According to rev-vdW-DF2, N(CH3)3 on Ru(0001) (remark: this method missed its lab check on binding energies) has a G_ads (harmonic), 10 Pa, 200 °C of -0.02 eV, a G_ads (harmonic), 10 Pa, 300 °C of 0.24 eV and a G_ads (harmonic), 10 Pa, 400 °C of 0.49 eV. At the LAK on r2SCAN geometries level, an In atom (neighbours O at 2.01, 2.12, 2.16, 2.16 and 2.21 Å; nearest metal In at 3.08 Å; 3.91 Å from the defect) at an O vacancy (charge +1; the missing O was bonded to 3 In and 1 Zn; nearest metals In at 2.2 Å, In at 2.3 Å, Zn at 2.6 Å, In at 2.6 Å and Ga at 3.3 Å) in amorphous InGaZnO_x (In/Ga/Zn molar ratio 4/1/1) (remark: not checked against measurements; a learned potential made the glass; it may ionize in a larger cell; the isotropic part lacks core polarization; this form is never the stable one in HSE06) shows a ¹¹⁵In hyperfine tensor average (A_xx + A_yy + A_zz)/3 of 165 MHz, a smallest-magnitude principal value of the ¹¹⁵In hyperfine tensor of 163 MHz, a ¹¹⁵In A-tensor principal value (middle by absolute value) of 164 MHz and a strongest principal hyperfine coupling to the indium-115 nucleus of 169 MHz. At the r2SCAN meta-GGA level, a Zn atom (bonded to 3 O; to 4 O without the defect; 2.57 Å from the defect) at interstitial H (charge -1; as a hydroxyl; nearest metals Zn at 2.1 Å, Ga at 2.4 Å, In at 2.5 Å, Zn at 2.6 Å and Zn at 2.7 Å) in InGaZnO4 in the amorphous state (remark: not checked against measurements; a learned potential made the glass; metals trap two of the electrons, and in HSE06 such forms are almost never as stable as charge +1; includes a lasting rearrangement of the glass; without the cell's charged background, about 0.2 eV higher per unit of positive charge; with the core hole its sign may differ) shows an initial-state contribution to the Zn 1s binding energy shift from the average over Zn atoms in the defect-free film of 0.53 eV and an initial-state Zn 1s core-level binding energy shift relative to the same atom in the defect-free structure of 0.88 eV. At the rev-vdW-DF2 level, SiHN(C(CH3)(NCH(CH3)2))(CH(CH3)2)* on Co/Si-terminated CoSi2(110) (remark: this method missed its lab check) shows a formation energy relative to CH4(g), NH3(g), SiH4(g) and H2(g) of 4.81 eV. According to HSE06 on r2SCAN geometries, an O atom (bonded to 2 In and 1 Zn at 1.96 to 2.23 Å) in amorphous InGaZnO_x (In/Ga/Zn molar ratio 3/1/1) (defect-free, quenched sample 3) (remark: such values missed their lab check; a learned potential made the glass; the sign means little, as η is near 1) has a C_Q (e²qQ/h) of ¹⁷O of -5.32 MHz. At the ωB97M-V//ωB97X-D3(BJ) level, the gas-phase dissociation iPr⁺ → CH3CH⁺ (rearranged) + CH3 (parent molecule: isopropyl radical) (remark: not checked against measurements) shows an energy of dissociation at 0 K of 4.16 eV. According to DD-PBE0 on HSE06 geometries, a nearest-neighbor Pt_Si–B_Si pair in diamond cubic Si in Fd-3m, No. 227 (charge 0, spin 1/2, about C3v symmetry, nucleus: Si with 4 Si at 2.35 to 2.38 Å, 7.83 Å from the atom with the most spin, mean of 3 alike) (remark: the isotropic part lacks core polarization) has an isotropic part of the ²⁹Si hyperfine tensor of -4.73 MHz and an axial component b of the ²⁹Si hyperfine tensor (A∥ = a + 2b) of -1.31 MHz. According to scalar-relativistic MP2, an isolated neutral Cs–Cs atom pair (lowest electronic state found, head-on collision, by centre-of-mass energy) (remark: not checked against measurements) has a r_min at 1 eV of 2.972 Å, a r_min at 3 eV of 2.592 Å, a r_min at 10 eV of 2.178 Å, a r_min at 30 eV of 1.806 Å, a r_min at 100 eV of 1.403 Å and a r_min at 300 eV of 1.057 Å. According to RPBE//rev-vdW-DF2, SiH* dissociation into H* and Si* on Br-covered Mo(110) (6.2 Br atoms nm⁻²) (1.12 nm² cell) (remark: not checked against measurements) has a reaction energy with each species adsorbed separately of -0.01 eV. At the r2SCAN ΔSCF on r2SCAN+rVV10 geometries level, a C atom (in C4H10AlO; bonded to 3 H and Al) of the adsorbed product of the step N-H* + AlMe2(OiPr) → N-AlMe(OiPr)* + CH4 on β-Si3N4(0001) with 6.0 NH2 and 6.0 NH per nm² (coverage 0.67 per nm²) (remark: its lab check passed, but had no case like this; the product may have lower forms) shows a C 1s core-electron binding energy (CEBE) from the adsorbate-free substrate's vacuum level on a scale anchored to one measured line of 287.40 eV. According to transition-state theory on rev-vdW-DF2//r2SCAN+rVV10, bis(ethylcyclopentadienyl)ruthenium adsorbed on a full inhibitor layer of butanoic acid (bound by nPrCOOH + OH* → C4H7O2* + H2O; 0.7 per nm²) on methyl-functionalized amorphous SiO2 (model of SiOCH) with 2.8 Si-CH3/nm² and 1.4 OH/nm² (1.45 nm² cell, gas at 10 Pa) (remark: not checked against measurements; one patch of a glass that a learned potential made; the slab may have a lower form; with estimated vibrations) has a log10(equilibrium coverage) of the molecularly adsorbed species at 250 °C, as a fraction of sites and with reactions neglected of -9.3. According to scalar-relativistic ωB97M-V, a neutral O atom interacting with a neutral Cd atom in vacuum (lowest electronic state found, relative to the separate atoms) (remark: not checked against measurements) has a pair interaction energy at an interatomic distance of 1.8 Å of -0.584 eV and a pair interaction energy at an interatomic distance of 2 Å of -1.033 eV. According to r2SCAN+rVV10, the reaction O-H* + Ti(NMe2)4 → O-Ti(NMe2)3* + HNMe2 (Ti(NMe2)4 = tetrakis(dimethylamido)titanium) on amorphous HfO2 surface with an OH density of 6.7 nm⁻² (1.19 nm² cell) (remark: this method missed its lab check on barriers; one patch of a glass that a learned potential made; other bonds change too) has an E_TS − E(separated reactants) of -1.61 eV. At the transition-state theory with Eckart tunneling on PW6B95-D3(BJ)//ωB97X-D3(BJ) level, the gas-phase reaction Ru(EtCp)(dmpd) + Si(OH)4 → Ru(OSi(OH)3)(EtCp) + Hdmpd (second reactant: a molecular model of a silanol, in a model with no Si-H; surface modeled: silica; Hdmpd: 2,4-dimethyl-1,3-pentadiene, dmpd: 2,4-dimethylpentadienyl) (remark: not checked against measurements; part of the path wasn't followed, so the barrier may be higher) shows a log10 of the high-pressure-limit rate constant (cm³ molecule⁻¹ s⁻¹) at 100 °C of -26.9, a log10 of the high-pressure-limit rate constant (cm³ molecule⁻¹ s⁻¹) at 200 °C of -23.8, a log10 of the high-pressure-limit rate constant (cm³ molecule⁻¹ s⁻¹) at 300 °C of -22.5 and a log10 of the high-pressure-limit rate constant (cm³ molecule⁻¹ s⁻¹) at 400 °C of -21.5. At the r2SCAN+rVV10 level, an I atom (bonded to 5 F) of gaseous iodine pentafluoride (IF5) (isolated molecule) shows a min. I-F bond distance of 1.83 Å and a longest I-F bond distance of 1.89 Å. According to harmonic transition-state theory on RPBE//rev-vdW-DF2, the reaction SiN(C(CH3)(NCH(CH3)2))(CH(CH3)2)* → iPr-amd* + Si* on Cu(111) (iPr-amd: N,N'-diisopropylacetamidinate) has a log10(k_f/s⁻¹) at 200 °C of -1.8, a log10(k_f/s⁻¹) at 300 °C of 0.7, a log10(k_f/s⁻¹) at 400 °C of 2.4 and a log10(k_rev/s⁻¹) at 300 °C, per site at unit coverages of 9.5.